First-principles data

HSE06 run on GeHfO3 (11-20) (space group R3m), d_slab = 5.8 Å finished: theoretical smallest direct gap = 4.684 eV
BEEF-vdW run on Ba2Ga3SiZn4 (space group P-4m2) finished: density of states within about 0.4 eV of the Fermi level = 0.463 states/eV per atom
SevenNet-0 (machine-learned potential) run on In6N3PAs2 (space group Cm), C substituting for N (site 2 of 3), 1 in 9 finished: substitution energy = 1.62 eV
r²SCAN-L run on Po2SeTl6 (100) (space group C2/m), d_slab = 8.9 Å finished: density of states within about 0.2 eV of the Fermi level = 0.071 states/eV per atom